Computed values

| compound | symmetry | method | formation energy from the elements [eV per atom] | measured |
|---|---|---|---|---|
| alpha-CdSO4 | - | DFT-PBEsol | -1.44 | formation enthalpy = -933 kJ/mol, or -1.61 eV/atom (orthorhombic, 298 K) |
| cotunnite-type BaH2 | - | DFT-PBEsol | -0.56 | formation enthalpy = -177 kJ/mol (298 K) |
| UN | Fm-3m | revPBE | -1.18 | formation enthalpy = -294.8 kJ/mol (NaCl type, 298 K) |
| AlB2-type ScB2 | - | DFT-HSE06 | -0.89 | formation enthalpy = -63.3 kcal/mol (298 K) |